* HfO2 in Pbcn, +0.75% uniaxial strain along [001]: GLLB-SC average electron effective mass 1.07 m₀
* Cu2SrSe2 in P-3m1: LDA (VWN) average electron effective mass 0.07 m₀
* Ge3Cl2Br4 in P-3m1, +1.2% biaxial strain in the (0001) plane: GLLB-SC (remark: doubtful: the result may have an error that comes from the set-up or the analysis) average electron effective mass 0.56 m₀
* montroydite (HgO) in Pnma, under uniaxial strain of +1.5% in the [100] direction, other dimensions fixed: r²SCAN+D3(BJ) average electron effective mass 1.37 m₀
* C5FeO5 in C2/c, +2.4% (100) biaxial strain: rVV10 average electron effective mass 4.97 m₀
* CO2 phase III, -2.4% [100] uniaxial strain: r²SCAN+D3(BJ) average electron effective mass 0.71 m₀
* SiI3F in Pnma, external pressure of 4.5 GPa: r²SCAN+D3(BJ) (remark: doubtful) average electron effective mass 0.73 m₀
* Hf3SnO8 in P-4m2: DFT-r2SCAN average electron effective mass 0.47 m₀